Simulation summary

Compound	Space group	System	Functional	Remark	ħω_min of the three Br normal modes (frozen host) [meV]	Intermediate ħω of the three localized Br modes in a rigid host lattice [meV]	ħω_max of the three Br modes (fixed host) [meV]
platinum	Fm-3m	Br in an interstitial position (Br_i), lowest-energy site, Br coordinated by 4 Pt	r2SCAN	run without spin, though r2SCAN would give the crystal moments	36	36	36
Al3Ru2	I4/mmm	Br at a vacancy trap on the Ru sublattice, 4 Ru and 5 Al neighbouring Br, after migration of one Al from its own sublattice to that of Ru	r2SCAN	-	27	28	28